DFT-r2SCAN run on SrPd5Sb2 (space group Immm) finished: real part of the dielectric constant at a wavelength of 633 nm = -3.7, absorptive part ε2 of the complex permittivity for 633 nm light = 14